First-principles data

compound  space group  case  experimental value  theory  result
Rb2CuMnBr6  P4/mnc  -  -  r2SCAN+U+rVV10  crystal density 4.44 g/cm^3; decomposition energy (negative if stable) 16 meV atom⁻¹
gallium niobate  I4_1md  -  -  r2SCAN  crystal density 5.77 g/cm^3; decomposition energy (negative if stable) 52 meV atom⁻¹; cohesive energy per atom 5.95 eV atom⁻¹
NiMnSe2  R3m  -  -  r2SCAN  crystal density 5.59 g/cm^3; decomposition energy (negative if stable) 97 meV atom⁻¹; cohesive energy per atom 3.77 eV atom⁻¹
MgMn3Te4  P6_3/mmc  -  -  r2SCAN  crystal density 5.80 g/cm^3; cohesive energy per atom 3.22 eV atom⁻¹
MnP-type iron(II) sulfide  -  -  FeS (phase not stated): cohesive energy = 792 kJ/mol, or 4.1 eV per atom (heats of formation); FeS (troilite, P-62c): density = 4.83 g/cm³ (at STP)  r2SCAN  crystal density 4.97 g/cm^3; cohesive energy per atom 4.29 eV atom⁻¹; DOS at the Fermi level 0.17 per eV per atom
Pt5Cu4As  P-1  -  -  r2SCAN  crystal density 15.71 g/cm^3; cohesive energy per atom 4.86 eV atom⁻¹; DOS at the Fermi level 0.381 per eV per atom
half-Heusler TiPtSn  F-43m  -  -  r2SCAN+rVV10  crystal density 10.22 g/cm^3; cohesive energy per atom 5.73 eV atom⁻¹
CsBaCrF6  F-43m  -  -  r2SCAN+U  crystal density 4.81 g/cm^3; decomposition energy (negative if stable) 45 meV atom⁻¹
KF·2H2O  Pmc2_1  -  density = 1.671 g/cm³ (orthorhombic)  r2SCAN+rVV10  crystal density 1.75 g/cm^3; decomposition energy (negative if stable) -5 meV atom⁻¹; cohesive energy per atom 3.66 eV atom⁻¹
La2GaSn2  Pbam  -  -  r2SCAN  crystal density 6.75 g/cm^3; decomposition energy (negative if stable) 59 meV atom⁻¹; cohesive energy per atom 4.23 eV atom⁻¹; DOS at the Fermi level 0.38 per eV per atom
HoTiSi  P4/nmm  -  -  PBE  crystal density 6.55 g/cm^3; decomposition energy (negative if stable) -2 meV atom⁻¹; DOS at the Fermi level 0.90 per eV per atom
KCuV2O6  C2/c  -  -  r2SCAN  crystal density 3.61 g/cm^3; decomposition energy (negative if stable) 12 meV atom⁻¹; cohesive energy per atom 5.34 eV atom⁻¹
Na3Bi2O2F5  I4/mmm  -  -  r2SCAN  crystal density 5.93 g/cm^3; decomposition energy (negative if stable) 59 meV atom⁻¹; cohesive energy per atom 3.88 eV atom⁻¹
Li14Si3O13  P-1  -  -  r2SCAN  crystal density 2.38 g/cm^3; decomposition energy (negative if stable) 31 meV atom⁻¹; cohesive energy per atom 4.90 eV atom⁻¹
CrVO4-type TiPO4  Cmcm  -  -  r2SCAN+rVV10  crystal density 3.61 g/cm^3; decomposition energy (negative if stable) 16 meV atom⁻¹; cohesive energy per atom 6.14 eV atom⁻¹
A15 Mo3Al  Pm-3n  -  density = 8.2 g/cm³  PBE  crystal density 8.54 g/cm^3; decomposition energy (negative if stable) -122 meV atom⁻¹; cohesive energy per atom 5.83 eV atom⁻¹; DOS at the Fermi level 0.46 per eV per atom
AgAu2Sn2  P-3m1  treated as non-magnetic  -  r2SCAN  crystal density 10.91 g/cm^3; cohesive energy per atom 3.31 eV atom⁻¹; DOS at the Fermi level 0.31 per eV per atom
cesium nickel fluoride  Pm-3m  -  -  r2SCAN+U  crystal density 5.61 g/cm^3
CaNi2SiP2  I4/mmm  -  -  r2SCAN  crystal density 3.96 g/cm^3; cohesive energy per atom 4.12 eV atom⁻¹; DOS at the Fermi level 0.532 per eV per atom
Tl4BaSI4  I4/mmm  -  -  r2SCAN  crystal density 6.04 g/cm^3; decomposition energy (negative if stable) 48 meV atom⁻¹; cohesive energy per atom 2.88 eV atom⁻¹
Li3Fe2As3O8  Pm  -  -  r2SCAN+U  crystal density 4.34 g/cm^3
Sr2FeTiO6  C2/m  -  -  r2SCAN  crystal density 5.05 g/cm^3; decomposition energy (negative if stable) 41 meV atom⁻¹; cohesive energy per atom 5.83 eV atom⁻¹
ordered Ge0.5Si0.5P  R3m  -  -  r2SCAN  crystal density 3.05 g/cm^3; decomposition energy (negative if stable) 29 meV atom⁻¹
CsFeCrO4  P6_3  -  -  PBE  crystal density 3.85 g/cm^3; decomposition energy (negative if stable) 25 meV atom⁻¹; cohesive energy per atom 4.93 eV atom⁻¹; DOS at the Fermi level 0.19 per eV per atom
Pt2CuGa  Fm-3m  -  -  r2SCAN  crystal density 15.59 g/cm^3; decomposition energy (negative if stable) 53 meV atom⁻¹; cohesive energy per atom 4.99 eV atom⁻¹; DOS at the Fermi level 0.45 per eV per atom
TlAs2O6  P-31m  -  -  r2SCAN+rVV10  crystal density 6.63 g/cm^3; decomposition energy (negative if stable) -48 meV atom⁻¹; cohesive energy per atom 4.14 eV atom⁻¹
Nd2NiO4  I4/mmm  -  -  r2SCAN+U  crystal density 7.56 g/cm^3; decomposition energy (negative if stable) 46 meV atom⁻¹
CrNiSi  Imma  -  -  r2SCAN  crystal density 6.43 g/cm^3; cohesive energy per atom 4.68 eV atom⁻¹; DOS at the Fermi level 0.092 per eV per atom
BaSr2SiO5  I4/mcm  -  -  r2SCAN  crystal density 5.22 g/cm^3; cohesive energy per atom 5.94 eV atom⁻¹
S2I6O7Cl4  P1  -  -  r2SCAN+D4  crystal density 3.39 g/cm^3
VMo4GeB2  I4/mcm  treated as non-magnetic  -  r2SCAN  crystal density 8.79 g/cm^3; cohesive energy per atom 5.89 eV atom⁻¹; DOS at the Fermi level 0.55 per eV per atom
Cs2Mn3F12  Cm  -  -  r2SCAN+U  crystal density 3.38 g/cm^3; decomposition energy (negative if stable) 33 meV atom⁻¹